First-principles data

Calculations on wurtzite ZnO with 8.33% Ca on the cation sublattice ((0001) film at +2% biaxial strain, one quasi-random Zn44Ca4O48 cell) with PBEsol (remark: not checked against measurements) yield a unit-cell parameter a of 3.338 Å and a c-axis lattice constant of 5.102 Å.

Calculations on a free-standing (110) film of 8 cation layers cut from polar orthorhombic (Pca21) ZrO2 (polar axis c, with 3 × (O replaced by 2 F) on each face per 37 Å² cell) with one-shot HSE06 on r²SCAN+rVV10 orbitals and geometries (remark: this method missed its lab check; it may have no barrier to the lower form; only metastable; the k-mesh can miss a band edge) yield a depth of the bulk valence band maximum below the higher of the two surface vacuum levels of 10.38 eV and a bulk-referenced IP of the surface with the lower vacuum energy of 10.26 eV.

With DD-PBE0 on HSE06 geometries, we obtain for magnesium replacing silicon in 4H-SiC (4H polytype, charge +1, spin 3/2, on the quasi-cubic site of Si, about C3v symmetry) a spin population summed over all C atoms of 2.74 electrons, a spin population summed over all Mg atoms of 0.14 electrons and a spin population summed over all Si atoms of 0.12 electrons.

Calculations on m-phase ZrO2 (space group P21/c) with 12.5% Ge on the cation sublattice in a clustered, adjacent-site configuration (stress-free, Zr28Ge4O64 cell) with HSE06 yield an average clamped static dielectric constant of 19.9, a lowest principal clamped static permittivity ε^S of 16.8, a second-largest principal static permittivity at constant strain of 20.5 and a greatest principal value of the static relative permittivity tensor at zero strain change of 22.5.

Calculations on the gas-phase reaction CoCp(CO)2 + C6H5OH → Co(OC6H5)(CO)2 + CpH (second reactant: a molecular model of a phenolic hydroxyl; surface modeled: an oxidised carbon mask, or a resist) with PW6B95-D3(BJ)//ωB97X-D3(BJ) (remark: not checked against measurements; part of the path wasn't followed, so the barrier may be higher) yield a 298 K activation enthalpy for the singlet channel measured from the separated-reactant asymptote of 142.1 kJ/mol.

With r²SCAN, we obtain for an unsupported 1.24-nm-thick nanosheet with (111) faces, made of Cu (space group #225) (6 atomic layers, 300 K, current along [10-1], by projection on atomic spheres) a G_layer/G_total (ballistic, layer 1 from the top) of 17.3 %, a G_layer/G_total (ballistic, layer 2 from the top) of 16.1 % and a G_layer/G_total (ballistic, layer 3 from the top) of 16.6 %.

With r²SCAN+rVV10, we obtain for the band of the scissor of SiH2 bonded to Cl and Si (one mode per cell) at the reacting site before the step SiH2Cl* → SiH* + HCl(g) (at two bonded surface atoms (Si-SiH2Cl and Si-H)) on otherwise H-passivated (110) surface of Si (1.3 nm² cell) (remark: not checked against measurements; this method's intensities are noisy on Si and Ge, and weak ones by twofold or more) an IR intensity per cell from the dynamic dipole normal to the surface of 3.8 km/mol.

With r²SCAN, we obtain for the (111) γ-surface point halfway along 1/6[11-2] in a random fcc Ag0.917Cu0.083 alloy (without segregation) (remark: rough) an expansion perpendicular to the fault plane of 0.08 Å.

With scalar-relativistic ωB97M-V, we obtain for an isolated pair of neutral V and W atoms (lowest electronic state found, head-on collision, by centre-of-mass energy) (remark: not checked against measurements) a r_min(E = 300 eV) of 0.835 Å, a r_min(E = 1000 eV) of 0.625 Å and a r_min(E = 3000 eV) of 0.4497 Å.

Calculations on a random distribution of tungsten vacancies in Al5W (space group #182) (6.2 per 100 lattice sites, or 38% of the W sites, atoms at rest, averaged over directions) with PBEsol + Kubo-Greenwood (remark: not checked against measurements) yield an electrical resistivity in the T → 0 limit of 127 μΩ-cm and a concentration-normalised residual resistivity of the defects of 20 μΩ cm per % of sites.

With r²SCAN+rVV10, we obtain for SiH2(NEt2)2 adsorbed on amorphous HfO2 with 6.7 OH per nm² (coverage 0.42 per nm², intact) (remark: one small patch, and a learned potential made the glass) a net charge of the adsorbed species by Bader partitioning of 0.04 e and a ΔE_vac on adsorption of -0.17 eV.

With r²SCAN + transition-state theory with r²SCAN vibrations, we obtain for PdSi (space group Pnma) (stoichiometric crystal) (remark: this method missed its lab check on diffusion in compounds; a lower path may exist) an Ea of the net-transport (non-tracer) diffusivity of Pd along a at 300 °C of 2.41 eV, a log10 D_Pd (cm²/s) at 100 °C, ∥ a, net transport, not tracer of -34.5, a log10 D_Pd (cm²/s) at 300 °C, ∥ a, net transport, not tracer of -23.1, a log10 D_Pd (cm²/s) at 400 °C, ∥ a, net transport, not tracer of -19.9, a pre-exponential factor of the net-transport (not tracer) diffusion coefficient of Pd along a of 0.01 cm²/s and an a-axis diffusion activation volume of Pd for net transport, not tracer diffusion of 1.04 atomic volumes.